First-principles data

GGA-PBEsol predicts that tetragonal ZnSn₂CdO₄ in P4mm has a calculated band gap of 0.70 eV.
When unstrained TiO2 (anatase, I41/amd) is measured, the electron mass is 1 m_e (smallest effective mass, slightly oxygen-deficient). AM05 predicts that titania(B) (uniaxial [001] strain of +3.6%) has a me* of 1.69 m_e.